Within r²SCAN, tetragonal LuWO₄Cl [P4/nmm] is found to have a mass per unit volume of 5.54 g/cm3, an E_compound − E_competing phases of 10 meV per atom and a cohesive energy of 6.35 eV atom⁻¹.

rutile SnO2 [P42/mnm] was studied in r²SCAN, where its mass per unit volume equals 6.89 g/cm3, its E_compound − E_competing phases equals -510 meV per atom and its cohesive energy equals 4.81 eV atom⁻¹. Experimentally, it has a density of 6.9 g/cm³ (cassiterite, specific gravity) and a cohesive energy of 1381.1 kJ/mol (standard enthalpy of atomisation at 298 K).

monoclinic Mg₂Sn₂AsP₃ [C2] was studied in r2SCAN+rVV10, where its mass per unit volume equals 3.71 g/cm3, its E_compound − E_competing phases equals 2 meV per atom and its cohesive energy equals 3.44 eV atom⁻¹.

orthorhombic Pd₆InBi₁₁ [Pmm2] was studied in r²SCAN, where its mass per unit volume equals 10.86 g/cm3, its E_compound − E_competing phases equals 22 meV per atom, its cohesive energy equals 3.12 eV atom⁻¹ and its electronic DOS g(EF) equals 0.39 per eV per atom.

monoclinic Sn(PO₄)F [C2/c] was studied in r²SCAN, where its mass per unit volume equals 4.21 g/cm3, its E_compound − E_competing phases equals -6 meV per atom and its cohesive energy equals 4.99 eV atom⁻¹.

tetragonal Li₄MoO₅ [I4] was studied in r2SCAN+U, where its mass per unit volume equals 3.82 g/cm3 and its E_compound − E_competing phases equals 33 meV per atom.

LiBaSrIrO6 [P4/nmm] was studied in r²SCAN, where its mass per unit volume equals 6.84 g/cm3, its cohesive energy equals 4.98 eV atom⁻¹ and its electronic DOS g(EF) equals 0.466 per eV per atom.

Tl2SeO4 [Pnma] was studied in r²SCAN, where its mass per unit volume equals 6.93 g/cm3, its E_compound − E_competing phases equals -54 meV per atom and its cohesive energy equals 3.47 eV atom⁻¹. When Tl2SeO4 (Pnma) is measured, the density is 6.875 g/cm³ (orthorhombic, 298 K).

Within r²SCAN, rhombohedral Fe₂₆Pt₃ [R3m] is found to have a mass per unit volume of 9.36 g/cm3, an E_compound − E_competing phases of 125 meV per atom, a cohesive energy of 4.76 eV atom⁻¹ and an electronic DOS g(EF) of 0.73 per eV per atom.

Within r²SCAN, monoclinic Mo₄Cr₄Mn₄Si₂₃ [C2] is found to have a mass per unit volume of 5.63 g/cm3, an E_compound − E_competing phases of 74 meV per atom and a cohesive energy of 4.74 eV atom⁻¹.

LiCu2TaTe4 [P-42m] was studied in r2SCAN+rVV10, where its mass per unit volume equals 6.11 g/cm3, its E_compound − E_competing phases equals 34 meV per atom and its cohesive energy equals 3.97 eV atom⁻¹.

orthorhombic Cr₃C₂ [Pnma] was studied in r²SCAN, where its mass per unit volume equals 6.71 g/cm3, its E_compound − E_competing phases equals -4 meV per atom, its cohesive energy equals 5.14 eV atom⁻¹ and its electronic DOS g(EF) equals 0.47 per eV per atom. Experimentally, Cr3C2 (Pnma) has a density of 6.68 g/cm³ (orthorhombic, X-ray density) and a cohesive energy of 5.67 eV per atom (orthorhombic, atomization energy from thermochemical data at 298 K).

Within r²SCAN, cubic Cs₂NaGdH₆ [Fm3̄m] is found to have a mass per unit volume of 3.74 g/cm3 and a cohesive energy of 2.39 eV atom⁻¹.

Within r2SCAN+rVV10, trigonal Nb₂C [P3̄m1] is found to have a mass per unit volume of 7.80 g/cm3, an E_compound − E_competing phases of 11 meV per atom, a cohesive energy of 7.68 eV atom⁻¹ and an electronic DOS g(EF) of 0.28 per eV per atom. Experimentally, it has a density of 7.85 g/cm³ (Mo2C type, x-ray). Experimentally, Nb2C (hexagonal, P63/mmc) has a cohesive energy of 8.1 eV per atom (atomization energy from thermochemical data at 298 K).

Within r²SCAN, trigonal Sc₃Hf₃Hg₂PbB₈N [P3m1] (ISPIN = 1) is found to have a mass per unit volume of 9.71 g/cm3, a cohesive energy of 5.87 eV atom⁻¹ and an electronic DOS g(EF) of 0.186 per eV per atom.

Within r²SCAN, monoclinic La₂BN₃ [P2₁/c] is found to have a mass per unit volume of 6.30 g/cm3, an E_compound − E_competing phases of 110 meV per atom and a cohesive energy of 6.20 eV atom⁻¹.

orthorhombic Al₅O₆(AsO₄) [Pmn2₁] was studied in r²SCAN, where its mass per unit volume equals 3.32 g/cm3, its E_compound − E_competing phases equals 30 meV per atom and its cohesive energy equals 5.93 eV atom⁻¹.

hexagonal Sr₃AlN₃ [P6₃/m] was studied in r2SCAN+rVV10, where its mass per unit volume equals 4.15 g/cm3, its E_compound − E_competing phases equals 52 meV per atom and its cohesive energy equals 4.45 eV atom⁻¹.

Within r²SCAN, hexagonal Cs₃Rb₂AgP₂ [P6₃/mmc] is found to have a mass per unit volume of 3.87 g/cm3, an E_compound − E_competing phases of 13 meV per atom and a cohesive energy of 2.00 eV atom⁻¹.

Fe5CoGa2 [Pbam] was studied in r²SCAN, where its mass per unit volume equals 8.21 g/cm3, its E_compound − E_competing phases equals 24 meV per atom, its cohesive energy equals 4.35 eV atom⁻¹ and its electronic DOS g(EF) equals 0.37 per eV per atom.

Within r²SCAN, Hf9Ta7N24 [P-1] is found to have a mass per unit volume of 10.91 g/cm3, an E_compound − E_competing phases of 5 meV per atom, a cohesive energy of 7.27 eV atom⁻¹ and an electronic DOS g(EF) of 0.24 per eV per atom.

tetragonal MoRe₂Si₅ [P4/mmm] (ISPIN = 1) was studied in r²SCAN, where its mass per unit volume equals 9.66 g/cm3, its cohesive energy equals 5.87 eV atom⁻¹ and its electronic DOS g(EF) equals 0.119 per eV per atom.

monoclinic Tl₃InZr₂O₁₀ [P2₁/m] was studied in r²SCAN, where its mass per unit volume equals 8.14 g/cm3, its E_compound − E_competing phases equals 80 meV per atom and its cohesive energy equals 5.01 eV atom⁻¹.

trigonal Sn₅As₆ [P3̄m1] was studied in r²SCAN, where its mass per unit volume equals 5.47 g/cm3, its E_compound − E_competing phases equals 54 meV per atom, its cohesive energy equals 3.06 eV atom⁻¹ and its electronic DOS g(EF) equals 0.01 per eV per atom.

Within r²SCAN, orthorhombic Pt₃GaGe₅ [Imm2] is found to have a mass per unit volume of 10.48 g/cm3, an E_compound − E_competing phases of 29 meV per atom, a cohesive energy of 4.72 eV atom⁻¹ and an electronic DOS g(EF) of 0.26 per eV per atom.

SrSn4S5 [I4/m] was studied in r2SCAN+rVV10, where its mass per unit volume equals 4.81 g/cm3, its E_compound − E_competing phases equals 90 meV per atom and its cohesive energy equals 3.95 eV atom⁻¹.

hexagonal Al₂HfS₄ [P6₃/mmc] was studied in r2SCAN+D4, where its mass per unit volume equals 4.24 g/cm3, its E_compound − E_competing phases equals 63 meV per atom and its electronic DOS g(EF) equals 0.09 per eV per atom.

orthorhombic Tb₂MnSe₄ [Pnma] was studied in r²SCAN, where its mass per unit volume equals 5.83 g/cm3 and its E_compound − E_competing phases equals 14 meV per atom.

Within r2SCAN+D4, Au2TeO6 [P21/c] is found to have a mass per unit volume of 9.40 g/cm3 and an E_compound − E_competing phases of 135 meV per atom.

Within r2SCAN+rVV10, triclinic NaMgAl₁₃Te₂₀ [P1] is found to have a mass per unit volume of 4.37 g/cm3, an E_compound − E_competing phases of 23 meV per atom and a cohesive energy of 3.48 eV atom⁻¹.

tetragonal Ti₂₅Mo₅N₂₉ [P4/m] was studied in r²SCAN, where its mass per unit volume equals 6.06 g/cm3, its E_compound − E_competing phases equals 29 meV per atom, its cohesive energy equals 6.51 eV atom⁻¹ and its electronic DOS g(EF) equals 0.39 per eV per atom.

orthorhombic Nb₅Cu₄Pb₅ [Cmmm] was studied in r2SCAN+U, where its mass per unit volume equals 10.20 g/cm3 and its electronic DOS g(EF) equals 0.48 per eV per atom.